First-principles data

We ran r²SCAN on the Si vacancy on Si-terminated MnP-type RhSi(001) (ideal cut, lowest-energy termination) (remark: not checked against measurements; this ideal face wouldn't be stable in equilibrium) and found that its ν0 along [010] from the Vineyard formula is 2.3 THz and its abs(ν‡), imaginary mode at the transition state, along [010] is 2.3 THz.

When the Si adatom on Pd-terminated Fe2P-type Pd2Si(10-11) (ideal cut, lowest-energy termination) is calculated with r²SCAN (remark: not checked against measurements; the vibrations may not be converged with the k-points; the crystal distorts easily, so it may depend on the cell; may be far off, as the crystal is nearly unstable; the path runs obliquely to this direction), the ν0 along [010] from the Vineyard formula is 5.6 THz.

When the Li adatom on Al/Li-terminated L12 Al3Li(111) (top atoms shifted to the lowest form found in the cut's own cell) is calculated with r²SCAN (remark: not checked against measurements; this form of the face wouldn't be stable in equilibrium), the ν0 along [10-1] from the Vineyard formula is 9.9 THz and the abs(ν‡), imaginary mode at the transition state, along [10-1] is 2.2 THz.

When the Au vacancy on Al-terminated fluorite AuAl2(111) (bulk-truncated surface, most stable termination) is calculated with r²SCAN (remark: not checked against measurements; its lowest form is Al vacancy plus Al on Au's site; a lower path may exist; this ideal face wouldn't be stable in equilibrium), the attempt frequency (Vineyard) is 500 THz and the TS imaginary frequency (magnitude) is 2.1 THz.